Crystal	Space group	Functional	Remark	Ratio of bulk modulus to shear modulus	Longitudinal sound velocity v_L [km s⁻¹]	Transverse wave speed c_T [km s⁻¹]	Debye velocity [km s⁻¹]	Debye temperature T_D [K]	Glass limit of κ_lat [W/(m K)]
La4SnBiO	Cmcm	r2SCAN+rVV10	metallic, and in good metals electrons carry most of the heat	1.89	3.74	2.08	2.32	223	0.46
Ir2Ga5	C2/c	r2SCAN meta-GGA	metallic, and in good metals electrons carry most of the heat	1.78	4.48	2.54	2.83	333	0.83
Dy5Mg24	I-43m	r2SCAN meta-GGA	metallic, and in good metals electrons carry most of the heat	1.75	4.75	2.70	3.00	308	0.67
Ba2Sr3CaS6	C2/m	r2SCAN+rVV10	-	1.60	5.03	2.94	3.26	318	0.65
Sr2PO3N	Pnma	r2SCAN meta-GGA	-	2.12	5.62	3.02	3.37	417	1.1
Sc6WSb2	P-62m	r2SCAN meta-GGA	metallic, and in good metals electrons carry most of the heat	1.62	5.01	2.92	3.24	339	0.75
Cu2HgSnTe4	I-42m	r2SCAN+rVV10	-	2.56	3.44	1.74	1.95	188	0.40
Ti6InAl5	Immm	r2SCAN meta-GGA	metallic, and in good metals electrons carry most of the heat	1.46	6.87	4.11	4.54	531	1.3